Simulation summary

[DFT (r2SCAN)] Sr2Sc2O5 (P4/mmm): mean electron mass = 0.75 m_e